DFT results

With PET-OMat-S (machine-learned potential), we obtain for ordered Si₀.₅Ge₀.₅O₂ (space group I4̄) (1 + 1 superlattice) a volume of 15.9 Å³/atom.
Calculations on Co2FeAl (space group Fm-3m) (-2% biaxial strain in the (001) plane) with r2SCAN+rVV10 yield a volume of 11.0 Å³/atom.
With HSE06, we obtain for Sr₂Ru₂NiIrAs₄ (space group C222) (-3.6% biaxial strain in the (010) plane) a volume of 18.9 Å³/atom.
With PBEsol, we obtain for ordered NiSn₁.₂₅Ge₀.₇₅ (space group P4̄3m) (+1.6% uniaxial strain along [001]) a volume of 18.3 Å³/atom.
Calculations on ordered KGa₀.₅In₀.₅O₂ (space group P2/m) with r²SCAN yield a volume of 13.3 Å³/atom.
Calculations on IrCo2AlGa2 (space group I4mm) with SevenNet-l3i5 (machine-learned potential) yield a volume of 12.6 Å³/atom.
With PBEsol, we obtain for Ba₄Zr₃PbO₁₂ (space group Im3̄m) a volume of 14.8 Å³/atom.
Calculations on LaYO₃ (space group R3̄) with PET-OMat-S+D3(BJ) (machine-learned potential) yield a volume of 15.9 Å³/atom.